Computed values

Cu5In [Cmmm], nickel replacing copper (Ni_Cu) (site 1 of 3), substitution level 1/30 by DFT-PBEsol -> near-Fermi-level density of states (DOS, window half-width ≈ 0.4 eV) 0.324 states/eV per atom
W2Si10C11N [P1] by DFT (r2SCAN) -> lattice parameter a 6.242 Å, unit-cell edge length b 6.276 Å, unit cell dimension c 6.977 Å
WCo2Ni, slab cut parallel to the (100) plane, ~9 Å thick ({110} of the parent tetragonal lattice), outermost Co replaced by Pt by DFT-PBEsol -> near-Fermi-level density of states (DOS, window half-width ≈ 0.2 eV) 1.129 states/eV per atom
MgBi2O6 [P4_2/mnm] by r2SCANh -> calculated largest E_g near the Fermi energy 0.984 eV, calculated energy gap between occupied and unoccupied states 0.984 eV; vs experiment: band gap 1.61 eV (trirutile)